- Ni3RhCu (P21/m): DFT-r2SCAN states at the Fermi level 0.94 per eV per atom